First-principles data

At the r2SCAN+rVV10 level, an N atom (bonded to 2 C and Hf; one of 2 alike) of intact adsorbed Hf(NEtMe)4 on pristine C54 TiSi₂(001) (adsorbate coverage of 0.64 per nm²) (remark: the thin slab distorts; the surface is metastable, as it has a lower form) shows a bond length N-C of 1.46 Å, a bond length N-Hf of 2.08 Å and a height above the adsorbate-free surface's top heavy atom of 4.2 Å. At the optB88-vdW on rev-vdW-DF2 geometries level, an ordered monolayer of the carboxylic acid C11H5F17O2 (R-COOH → RCOO* + ½ H2, R = 1H,1H,2H,2H-perfluorodecyl) on bare Ir(111) (remark: this kind of calculation missed its lab check) shows a packing density with the lowest energy per molecule (out of 2.24, 2.62 and 3.14) of 3.14 molecules/nm². According to PBEsol ΔSCF on r2SCAN geometries, the Y–Al complex (Y_Hf–Al_Zr) in ordered Hf₀.₅Zr₀.₅O₂ (Pc, #7) (polar orthorhombic phase, Hf and Zr in alternate (001) planes, charge 0, atom: O with 1 O at 1.51 Å, 1 Al at 2.08 Å, 1 Zr at 2.18 Å and 1 Y at 2.39 Å, 2.1 Å from the defect) (remark: such values missed their lab check; less sure, as charge may have moved towards the hole) has a core-level O 1s binding-energy shift (relative to the same site in the perfect crystal) of 2.52 eV and a core-level O 1s binding-energy shift (relative to the mean over O's sites in the perfect crystal) of 2.30 eV. According to HISS, a Ga vacancy near the Al₂O₃/In₀.₅Ga₀.₅As(110) interface (5.0 Å into the In0.5Ga0.5As from interface 1, the upper (110) face of In0.5Ga0.5As against Al2O3, at a site bonded to 4 As, Fermi level at the VBM of In0.5Ga0.5As, against α-Ga) (remark: one site in one model; the defect moves or rebonds away from this site; not converged with the cell's size; a hybrid's energy for a metal is a doubtful reference; not checked against measurements) has a formation energy (charge 0) of 3.55 eV.